DFT results

Formula	Space group	Case	Functional	Remark	Result
Al5Ag2Ni	Pmm2, no. 25	-	DFT-r2SCAN	doubtful: it includes the strain energy of another functional's geometry	formation energy from the elements -0.07 eV per atom
SrBaSb4O12	P2/m, no. 10	+2.25% uniaxial strain parallel to [100]	DFT-PBEsol	-	strain energy 3.423 meV atom⁻¹; uniaxial tensile stress (negative in compression) 3.342 GPa
PbMg2Sr	P4/mmm, no. 123	-	DFT-PBEsol	-	density of electronic states g(E) within roughly 0.2 eV on either side of the Fermi level 0.511 states/eV per atom; ⟨vF⟩ 6.431 10⁵ m/s
Ir3RuO8	C2/m, no. 12	-	DFT-r2SCAN	-	volume 10.7 Å³/atom
MoWS2Se2	Pm, no. 6	under biaxial strain of -4.5% in the (001) plane	SevenNet-l3i5+D3(BJ) (machine-learned potential)	-	wavenumber of the lowest-lying optical phonon at the Brillouin zone centre (negative if imaginary) 109.3 cm⁻¹
pyrochlore bismuth stannate	Fd-3m, no. 227	-	DFT-PBEsol	-	unit-cell edge length a 10.63 Å; density 8.490 g/cm3; nearest-neighbor distance averaged over all atoms 2.135 Å; shortest Sn–X distance (X in the first shell) 2.073 Å; longest Sn–neighbour distance in the first coordination sphere 2.073 Å
gallium(II) sulfide	R-3m, no. 166	-	SevenNet-0+D3(BJ) (machine-learned potential)	-	wavenumber of the lowest-lying optical phonon at the Brillouin zone centre (negative if imaginary) 51.45 cm⁻¹
ZnGd2SrSe5	I4/mcm, no. 140	-	PBE+U	-	magnetic moment 0.00 Bohr magnetons per atom
Mo4Se7Te	Pm, no. 6	under biaxial strain of +1.5% in the (001) plane	GW (G0W0@PBE)	-	calculated E_gap 0.91 eV
BaMnAsBi	I4/mmm, no. 139	-	vdW-DF-C09	doubtful: it includes the strain energy of another functional's geometry	formation energy from the elements -0.61 eV per atom
Al3AsSb2	P3m1, no. 156	+3% uniaxial strain parallel to [11-20]	DFT-PBE	-	strain energy 5.969 meV atom⁻¹; uniaxial tensile stress (negative in compression) 2.228 GPa
Sn2OF2	C2/m, no. 12	-	DFT-r2SCAN	doubtful: it includes the strain energy of another functional's geometry	formation energy from the elements -2.01 eV per atom
ZrMnAl	Amm2	-	DFT-PBE	-	volume 16.3 Å³/atom
Ni2AgCu	Fm-3m	-	DFT-PBEsol	-	formation energy from the elements 0.25 eV per atom
CoMgO2	Pmc21, no. 26	(001) in-plane biaxial strain of -2.25%, no out-of-plane cell relaxation	rigid-ion Morse (force field)	-	strain energy 11.32 meV atom⁻¹; mean in-plane stress σ∥ (positive = tensile) -7.045 GPa
Cr4CsO8	I4/m, no. 87	-	PBE+U	-	magnetic moment 0.69 Bohr magnetons per atom
Pb2CGe	R3m	-	PET-MAD-S 1.6 (machine-learned potential)	-	incompressibility 54 GPa
Ti2HfSr3O9	P4/mmm, no. 123	at p = 16 GPa	r²SCAN0	-	calculated E_gap 4.53 eV
BC2As	Pmm2, no. 25	-	DFT-PBEsol	without LO-TO splitting	highest-frequency Γ mode without LO–TO splitting 966 cm⁻¹
Zn4S3Se	P3m1, no. 156	-1% uniaxial strain parallel to [11-20]	DFT-PBEsol	-	volume 19.9 Å³/atom
orthorhombic tridymite (silica)	C2221, no. 20	sheared by +2.25% between the [001] and [010] axes	non-SCC DFTB (tight binding)	-	strain energy 0.713 meV atom⁻¹; τ 0.726 GPa
fluorite magnesium fluoride	Fm-3m, no. 225	-	DFT (LDA)	-	me* 0.50 m_0
Ti3Hf2N5	R-3m, no. 166	+2.4% [0001] uniaxial strain, lateral dimensions fixed	DFT-PBEsol	-	density of electronic states g(E) within roughly 0.2 eV on either side of the Fermi level 0.388 states/eV per atom; strain energy 8.491 meV atom⁻¹; uniaxial tensile stress (negative in compression) 11.14 GPa
TaWS2Se2	P3m1	-	DFT-PBE	doubtful: it includes the strain energy of another functional's geometry	formation energy from the elements -0.81 eV per atom